Computed values

Formula, Symmetry, Case, Functional, Remark, Surface energy per unit area [J m-2]
PtAu3In2(100) slab, C2/m, slab thickness = 19.0 Å, r2SCAN+SOC, doubtful: it includes the strain energy of another functional's geometry, 1.0
CaPtGe(100) slab, Imm2, slab thickness = 6.5 Å, HSE06 hybrid DFT, doubtful: it includes the strain energy of another functional's geometry, 1.1
HfAgGe2, P4/nmm, "(100) surface, 7.7 Å film", r2SCAN meta-GGA, -, 1.6
Hf4AlP(100) slab, I422, slab thickness = 16.3 Å, HSE06 hybrid DFT, doubtful: it includes the strain energy of another functional's geometry, 2.5
NiTi2O5(001) slab, Cmcm, slab thickness = 4.9 Å, DFT (PBEsol), -, 1.4
MoPt4(100) slab, I4/m, slab thickness = 9.3 Å, PET-OMat-S (machine-learned potential), -, 2.4
YAgSe2(100) slab, P-42_1m, slab thickness = 9.9 Å, MACE-MPA-0 (machine-learned potential), -, 0.5
Hf2CrRh(110) slab, P4/mmm, slab thickness = 6.8 Å, DFT (PBEsol), -, 2.2
MgPt2Al(100) slab, I4/mmm, slab thickness = 8.2 Å, DFT (PBEsol), -, 1.6
holmium oxyfluoride(10-11) slab, R-3m, slab thickness = 6.4 Å, DFT (PBEsol), -, 0.9
CaV3O8, C2/m, "(110) surface, 9.3 Å film", LDA+U, doubtful: it includes the strain energy of another functional's geometry, 1.3
SmCoSb2, P4/nmm, "(100) surface, 6.4 Å film", DFT (PBEsol), -, 1.0
MgLa2N2(100) slab, I4/mmm, slab thickness = 9.3 Å, HSE06 hybrid DFT, doubtful: it includes the strain energy of another functional's geometry, 1.2
Pb6S5Te(110) slab, P2/m, slab thickness = 7.3 Å, HSEsol+SOC, doubtful: it includes the strain energy of another functional's geometry, 0.3
ordered Nb2BSn0.5Ge0.5(11-20) slab, P-6m2, slab thickness = 4.9 Å, r2SCAN+SOC, doubtful: it includes the strain energy of another functional's geometry, 2.5
La6PAs5(010) slab, C2/m, slab thickness = 6.5 Å, r2SCAN meta-GGA, -, 1.3